At the HSE level, tetragonal Ga2ZnV (No. 119) (+2.4% uniaxial strain along [001], other dimensions held) shows a density of states within about 0.2 eV of the Fermi energy of 0.292 states/eV per atom and an average vF of 6.870 10⁵ m/s.

At the optB88-vdW level, NiCuAl (Imma) (at 4.5 GPa) shows a density of states within about 0.2 eV of the Fermi energy of 0.490 states/eV per atom.

According to HSE, tetragonal AlIr7 (No. 139) has a density of states within about 0.2 eV of the Fermi energy of 0.527 states/eV per atom.

According to GGA-PBEsol, orthorhombic TaTiVSi3 (No. 44) has a density of states within about 0.2 eV of the Fermi energy of 0.712 states/eV per atom.

At the GGA-PBEsol level, Cu2RhCo4Ni (P4/mmm) (on the lattice of Ir2RhCo4Ni) shows a density of states within about 0.2 eV of the Fermi energy of 1.514 states/eV per atom, a spin polarisation near the Fermi level of -74.87 %, a largest atomic spin magnetic moment of 1.711 μ_B and an orbital contribution to the magnetic moment of the most magnetic element of 0.109 μ_B.

At the HSE level, orthorhombic GaTi5 (No. 65) (on the lattice of Ti5Sn) shows a density of states within about 0.2 eV of the Fermi energy of 0.928 states/eV per atom.

According to GGA-PBEsol, CaPt2AlSi (P4/nmm) has a density of states within about 0.2 eV of the Fermi energy of 0.568 states/eV per atom, an arithmetic mean of the Voigt and Reuss shear moduli of 18.83 GPa, an elastic constant C11 of 155.6 GPa, an elastic constant C12 of 91.79 GPa, an elastic constant C13 of 119.1 GPa and an elastic constant C33 of 203.4 GPa.

According to vdW-DF-C09, monoclinic Cu5NiCo (No. 8) has a density of states within about 0.2 eV of the Fermi energy of 0.772 states/eV per atom, a spin polarisation near the Fermi level of -39.17 % and a largest atomic spin magnetic moment of 1.374 μ_B.

At the r²SCAN level, antiperovskite Mn4N (Pm-3m) shows a density of states within about 0.2 eV of the Fermi energy of 0.852 states/eV per atom, a spin polarisation near the Fermi level of -63.84 %, an arithmetic mean of the Voigt and Reuss shear moduli of 53.50 GPa, a Hill-averaged Young's modulus of 138.6 GPa, an elastic constant C11 of 163.7 GPa and an elastic constant C12 of 87.46 GPa.

According to PBEsol+SOC, cubic VCo (No. 221) (-0.5% uniaxial strain along [110]) has a density of states within about 0.2 eV of the Fermi energy of 1.086 states/eV per atom, a largest atomic spin magnetic moment of 1.173 μ_B and a maximum absolute site-resolved orbital moment m_orb of 0.037 μ_B.

According to r²SCAN, orthorhombic Ni3Ti2 (No. 63) (+2% uniaxial strain along [100]) has a density of states within about 0.2 eV of the Fermi energy of 0.686 states/eV per atom, an elastic strain energy of 3.060 meV atom⁻¹ and a uniaxial tensile stress (negative in compression) of 4.076 GPa.

According to HSE, monoclinic PbRuLaSi (No. 11) (-1% uniaxial strain along [010]) has a density of states within about 0.2 eV of the Fermi energy of 0.302 states/eV per atom, an elastic strain energy of 1.067 meV atom⁻¹ and a uniaxial tensile stress (negative in compression) of -1.341 GPa.

According to HSEsol, trigonal ordered Sr0.25Ca0.75Cu (No. 156) (-2% uniaxial strain along [1-100]) has a density of states within about 0.2 eV of the Fermi energy of 0.447 states/eV per atom.

At the r²SCAN level, tetragonal Ir6CrZr (No. 123) (on the lattice of VCrIr6) shows a density of states within about 0.2 eV of the Fermi energy of 0.628 states/eV per atom, a spin polarisation near the Fermi level of 24.72 % and a largest atomic spin magnetic moment of 2.021 μ_B.

According to r²SCAN, Pb2CaNAs (P4/mmm) has a density of states within about 0.2 eV of the Fermi energy of 0.363 states/eV per atom.

At the OFR2 level, tetragonal PtRh5Fe2 (No. 139) (-1.5% biaxial strain in the (001) plane) shows a density of states within about 0.2 eV of the Fermi energy of 0.865 states/eV per atom, a spin polarisation near the Fermi level of 13.07 % and a largest atomic spin magnetic moment of 3.126 μ_B.